| Compound | Space group | Case | Method | Remark | Maximum zone-center phonon frequency (no LO-TO splitting) [cm-1] |
|---|---|---|---|---|---|
| ordered Ga0.5Al0.5P0.5Sb0.5 | Pm, monoclinic | - | PET-OMat-S (machine-learned potential) | without LO-TO splitting | 404 |
| hafnium nickel silicide HfNiSi | F-43m, cubic | external pressure of 8 GPa | DFT-PBEsol | without LO-TO splitting | 334 |